Calculated properties

* GaH<sub>5</sub>Sr in P4/nmm, no. 129: r2SCAN+rVV10 density 3.10 g/cm³, energy above competing phases 134 meV/atom, cohesive energy 2.58 eV/atom
* Ni<sub>2</sub>S<sub>3</sub>Tl in Cmcm, no. 63: r2SCAN+rVV10 density 6.04 g/cm³, energy above competing phases 178 meV/atom, cohesive energy 3.88 eV/atom, states at Fermi level 0.52 per eV per atom
* Pd2CuH2 in I4/mmm: r2SCAN density 9.83 g/cm³, energy above competing phases 18 meV/atom, states at Fermi level 0.18 per eV per atom
* AsOS<sub>2</sub>Sb in P2<sub>1</sub>/c, no. 14: r2SCAN density 4.33 g/cm³, energy above competing phases 42 meV/atom, cohesive energy 3.40 eV/atom
* GeLaLiSe<sub>4</sub> in P2<sub>1</sub>, no. 4: PBEsol density 4.65 g/cm³
* Al<sub>4</sub>CaSe<sub>8</sub>Sr in P422, no. 89: r2SCAN density 3.93 g/cm³, energy above competing phases 24 meV/atom, cohesive energy 4.17 eV/atom
* alpha′-digallium trisulfide in Cc, no. 9: r2SCAN+rVV10 density 3.65 g/cm³, energy above competing phases -36 meV/atom, cohesive energy 3.87 eV/atom [measured: density = 3.65 g/cm³ (298 K), cohesive energy = 3.92 eV per atom (heats of formation)]
* Ca<sub>2</sub>F<sub>2</sub>LiN in Immm, no. 71: r2SCAN density 2.68 g/cm³, energy above competing phases 46 meV/atom, cohesive energy 4.57 eV/atom